Sc2BaTe4O12 (P-1, triclinic), -2.4% axial strain in the [100] direction | hybrid DFT (HSE06) | calculated direct band gap: 4.902 eV | median of the energy distribution of optical transitions: 8.848 eV
InAuMg2S4 (I-42m, tetragonal), +1% (001) biaxial strain | hybrid DFT (HSE06) | calculated direct band gap: 2.207 eV | hole effective mass (harmonic mean over directions): 0.560 m0 | ΔE vs. the undeformed cell: 0.774 meV/atom | mean in-plane stress σ_∥ (positive = tensile): 0.557 GPa
Ga4CdP4Se (R3m, rhombohedral) | hybrid DFT (HSE06) | calculated direct band gap: 2.176 eV
Al2SeSCl2 (Pm, monoclinic), -2.4% axial strain in the [010] direction | GW (G0W0 from HSE06) | calculated direct band gap: 6.025 eV | median of the energy distribution of optical transitions: 10.02 eV
C2H4N2O2 (P21/c, monoclinic) | HISS+SOC | calculated direct band gap: 5.490 eV | hole effective mass (harmonic mean over directions): 2.449 m0
PtSeS (Pm, monoclinic), 46% unlike-species pairs, Pm ordering | rev-vdW-DF2 (remark: doubtful: the gap is so narrow that the bands may be crossed or inverted) | calculated direct band gap: 0.536 eV
Pb5Zn2Se3Te4 (Imm2) | DFT-LDA (remark: doubtful: the gap is so narrow that the bands may be crossed or inverted) | calculated direct band gap: 0.318 eV
Pb2Cd2S3Se (R3m), on the lattice of Pb2Zn2S3Se | hybrid DFT (HSE06) | calculated direct band gap: 1.625 eV
C7H9NO6S (P-1, triclinic), at 0.5 GPa | HSE06+D3(BJ) | calculated direct band gap: 4.351 eV
Li5PSe (P4/mmm, tetragonal) | DFT (r2SCAN) | calculated direct band gap: 2.568 eV
SnZnAgNaS4 (I-4, tetragonal), +2% (100) biaxial strain | hybrid DFT (HSE06) | calculated direct band gap: 2.029 eV | ΔE vs. the undeformed cell: 2.935 meV/atom | mean in-plane stress σ_∥ (positive = tensile): 0.874 GPa
silver(I) dicyanamide (AgC2N3) (Cmcm, orthorhombic), +2% axial strain in the [001] direction | hybrid DFT (HSE06) | calculated direct band gap: 4.421 eV